First-principles data

In4Cu3Sr8N5 in Immm by r2SCAN → unscreened Drude plasma energy 2.40 eV, lowest unscreened intraband plasma energy over electric-field directions 0.48 eV, ħω of the lowest plasmon 1.04 eV, width Δ(ħω) of the transparency band above the plasmon 0.00 eV, solar absorptance α_s (opaque) 57 %, visible light transmittance of a 10 nm film 32 %
AlGa2Ti3 in Cmmm by r2SCAN → unscreened Drude plasma energy 4.87 eV, lowest unscreened intraband plasma energy over electric-field directions 4.32 eV, ħω of the lowest plasmon 16.36 eV, solar absorptance α_s (opaque) 46 %, visible light transmittance of a 10 nm film 27 %, width of the hyperbolic frequency range 0.00 eV
Al4Rh2Sc5 in Pbam by r2SCAN → unscreened Drude plasma energy 2.82 eV, lowest unscreened intraband plasma energy over electric-field directions 2.06 eV, ħω of the lowest plasmon 13.88 eV, localised surface plasmon Q factor (−ε_1/ε_2) for 633 nm light 0.00, solar absorptance α_s (opaque) 41 %, visible light transmittance of a 10 nm film 25 %
SnZn2Au4Cu in R-3m by r2SCAN → unscreened Drude plasma energy 7.64 eV, lowest unscreened intraband plasma energy over electric-field directions 7.52 eV, ħω of the lowest plasmon 11.23 eV, localised surface plasmon Q factor (−ε_1/ε_2) for 633 nm light 2.0, solar absorptance α_s (opaque) 17 %, visible light transmittance of a 10 nm film 30 %
Re2Tm in P63/mmc by r2SCAN → unscreened Drude plasma energy 4.20 eV, lowest unscreened intraband plasma energy over electric-field directions 3.98 eV, localised surface plasmon Q factor (−ε_1/ε_2) for 633 nm light 0.24, solar absorptance α_s (opaque) 36 %, visible light transmittance of a 10 nm film 18 %, mean imaginary dielectric constant ε₂ due to interband transitions at wavelengths of 800 to 2500 nm 53
AlZn3Ag4Sr2 in P-4m2 by r2SCAN → unscreened Drude plasma energy 5.08 eV, lowest unscreened intraband plasma energy over electric-field directions 4.21 eV, ħω of the lowest plasmon 8.92 eV, localised surface plasmon Q factor (−ε_1/ε_2) for 633 nm light 1.7, solar absorptance α_s (opaque) 21 %, visible light transmittance of a 10 nm film 36 %
CdNi4Th in F-43m by r2SCAN → unscreened Drude plasma energy 1.98 eV, ħω of the lowest plasmon 10.68 eV, localised surface plasmon Q factor (−ε_1/ε_2) for 633 nm light 0.10, solar absorptance α_s (opaque) 42 %, visible light transmittance of a 10 nm film 25 %, mean imaginary dielectric constant ε₂ due to interband transitions at wavelengths of 800 to 2500 nm 52
AlIr2B2 in I4/mmm by r2SCAN → unscreened Drude plasma energy 5.64 eV, lowest unscreened intraband plasma energy over electric-field directions 3.06 eV, ħω of the lowest plasmon 23.28 eV, solar absorptance α_s (opaque) 50 %, visible light transmittance of a 10 nm film 54 %, width of the hyperbolic frequency range 0.57 eV
AgCuLa4 in P4/mmm by r2SCAN → unscreened Drude plasma energy 3.77 eV, lowest unscreened intraband plasma energy over electric-field directions 2.86 eV, ħω of the lowest plasmon 10.88 eV, localised surface plasmon Q factor (−ε_1/ε_2) for 633 nm light 0.44, solar absorptance α_s (opaque) 38 %, visible light transmittance of a 10 nm film 27 %
BaPt3P3 in Pm-3n by r2SCAN → unscreened Drude plasma energy 4.54 eV, ħω of the lowest plasmon 13.89 eV, localised surface plasmon Q factor (−ε_1/ε_2) for 633 nm light 0.19, solar absorptance α_s (opaque) 38 %, visible light transmittance of a 10 nm film 25 %, mean imaginary dielectric constant ε₂ due to interband transitions at wavelengths of 800 to 2500 nm 23
PdCu2SiS4 in I-42m by r2SCAN → unscreened Drude plasma energy 1.87 eV, lowest unscreened intraband plasma energy over electric-field directions 1.50 eV, ħω of the lowest plasmon 1.89 eV, width Δ(ħω) of the transparency band above the plasmon 0.00 eV, solar absorptance α_s (opaque) 65 %, visible light transmittance of a 10 nm film 87 %
FeWV2 in Pmma by r2SCAN → unscreened Drude plasma energy 4.92 eV, lowest unscreened intraband plasma energy over electric-field directions 4.59 eV, ħω of the lowest plasmon 23.11 eV, localised surface plasmon Q factor (−ε_1/ε_2) for 633 nm light 0.08, solar absorptance α_s (opaque) 37 %, visible light transmittance of a 10 nm film 17 %
TiZr3Sb2P2 in P3m1 by r2SCAN → unscreened Drude plasma energy 2.33 eV, lowest unscreened intraband plasma energy over electric-field directions 2.02 eV, ħω of the lowest plasmon 18.16 eV, solar absorptance α_s (opaque) 48 %, visible light transmittance of a 10 nm film 27 %, width of the hyperbolic frequency range 0.00 eV
La2RhIn in Pnma by r2SCAN → unscreened Drude plasma energy 2.70 eV, lowest unscreened intraband plasma energy over electric-field directions 2.48 eV, ħω of the lowest plasmon 11.09 eV, solar absorptance α_s (opaque) 45 %, visible light transmittance of a 10 nm film 28 %, width of the hyperbolic frequency range 0.00 eV
Al4PtLaGe2 in R-3m by r2SCAN → unscreened Drude plasma energy 3.39 eV, lowest unscreened intraband plasma energy over electric-field directions 2.34 eV, ħω of the lowest plasmon 15.39 eV, solar absorptance α_s (opaque) 50 %, visible light transmittance of a 10 nm film 21 %, width of the hyperbolic frequency range 0.00 eV
Mn8N in I4/mmm by r2SCAN → unscreened Drude plasma energy 3.35 eV, ħω of the lowest plasmon 14.61 eV, solar absorptance α_s (opaque) 51 %, visible light transmittance of a 10 nm film 35 %, width of the hyperbolic frequency range 0.00 eV, mean imaginary dielectric constant ε₂ due to interband transitions at wavelengths of 800 to 2500 nm 23